A F interstitial in β-silicon carbide (charge -1, no free-carrier scattering, 1e20 defects/cm³) was studied in r2SCAN + T-matrix and Boltzmann transport (remark: this method missed its lab check on dopants that give free carriers; the defect's scattering is probably a little low), where its mean defect scattering rate of 2 THz phonons equals 0.14 ns⁻¹, its mean defect scattering rate of 3 THz phonons equals 0.74 ns⁻¹, its mean defect scattering rate of 4 THz phonons equals 2.5 ns⁻¹, its mean defect scattering rate of 6 THz phonons equals 15 ns⁻¹, its mean defect scattering rate of 8 THz phonons equals 68 ns⁻¹ and its mean defect scattering rate of 12 THz phonons equals 100 ns⁻¹.